Calculated properties

C6H8Cl4N4Pd (P21/c); r2SCAN+rVV10; theoretical VBM–CBM gap: 1.7 eV
C10H10Br2Cl6N2Sn (P21/c); r2SCAN+rVV10; theoretical VBM–CBM gap: 3.4 eV
LaYS2 (P4/mmm); HSE; theoretical VBM–CBM gap: 0.0 eV
Mn2DyO5 (Pbam); HSE (remark: 4f levels left out); theoretical VBM–CBM gap: 3.1 eV; vs measured: optical gap 1.78 eV (polycrystal, 298 K, onset of optical conductivity, infrared reflectivity)
UPm2Ca3As6 (C2/m); HSE (remark: 4f levels left out); theoretical VBM–CBM gap: 1.1 eV
AlInZnSe4 (I-4); HSE; theoretical VBM–CBM gap: 2.4 eV
NpCe3Tl3S8 (R-3m); HSE; theoretical VBM–CBM gap: 1.9 eV
InAsSe (Pnma); GW (G0W0@r2SCAN); theoretical VBM–CBM gap: 1.4 eV
WFr3F8 (I-42m); HSE; theoretical VBM–CBM gap: 3.3 eV
C5H4N2O2 (Pnma); HSE; theoretical VBM–CBM gap: 3.9 eV
Rh4BaP2 (P42/mnm); r²SCAN; theoretical VBM–CBM gap: 0.0 eV
In6ZrY5 (C2/m); r²SCAN; theoretical VBM–CBM gap: 0.0 eV